Computed values

H$_{4}$Rb$_{2}$Si [P2$_{1}$/m, monoclinic] by r2SCAN + spin-orbit coupling => spin splitting ΔE$_{VB}$ 0.00 meV, spin-splitting coefficient α$_{VB}$ 0.00 eV Å, conduction-band spin splitting Δ$_{c}$ 0.00 meV, spin-splitting parameter α of the conduction band 0.00 eV Å
BaO$_{6}$P$_{2}$Rb$_{2}$ [C2/m, monoclinic] by r2SCAN + spin-orbit coupling => spin splitting ΔE$_{VB}$ 0.00 meV, spin-splitting coefficient α$_{VB}$ 0.00 eV Å, conduction-band spin splitting Δ$_{c}$ 0.00 meV, spin-splitting parameter α of the conduction band 0.00 eV Å
C$_{4}$H$_{3}$KO$_{4}$ [Pbcm, orthorhombic] by r2SCAN + spin-orbit coupling => spin splitting ΔE$_{VB}$ 0.00 meV, spin-splitting coefficient α$_{VB}$ 0.00 eV Å, conduction-band spin splitting Δ$_{c}$ 0.00 meV, spin-splitting parameter α of the conduction band 0.00 eV Å
AlKO$_{2}$ [Fd-3m, cubic] by r2SCAN + spin-orbit coupling => spin splitting ΔE$_{VB}$ 0.00 meV, spin-splitting coefficient α$_{VB}$ 0.00 eV Å, conduction-band spin splitting Δ$_{c}$ 0.00 meV, spin-splitting parameter α of the conduction band 0.00 eV Å
F$_{5}$IN$_{2}$O$_{4}$ [P-1, triclinic] by r2SCAN + spin-orbit coupling => spin splitting ΔE$_{VB}$ 0.00 meV, spin-splitting coefficient α$_{VB}$ 0.00 eV Å, conduction-band spin splitting Δ$_{c}$ 0.00 meV, spin-splitting parameter α of the conduction band 0.00 eV Å
CaO$_{4}$Y$_{2}$ [Fd-3m, cubic] by r2SCAN + spin-orbit coupling => spin splitting ΔE$_{VB}$ 0.00 meV, spin-splitting coefficient α$_{VB}$ 0.00 eV Å, conduction-band spin splitting Δ$_{c}$ 0.00 meV, spin-splitting parameter α of the conduction band 0.00 eV Å
Cl$_{2}$I$_{4}$In$_{2}$Zr [C2/m, monoclinic] by r2SCAN + spin-orbit coupling => spin splitting ΔE$_{VB}$ 0.00 meV, spin-splitting coefficient α$_{VB}$ 0.00 eV Å, conduction-band spin splitting Δ$_{c}$ 0.00 meV, spin-splitting parameter α of the conduction band 0.00 eV Å
BaNb$_{2}$O$_{11}$P$_{2}$ [R-3c, rhombohedral] by r2SCAN + spin-orbit coupling => spin splitting ΔE$_{VB}$ 0.00 meV, spin-splitting coefficient α$_{VB}$ 0.00 eV Å, conduction-band spin splitting Δ$_{c}$ 0.00 meV, spin-splitting parameter α of the conduction band 0.00 eV Å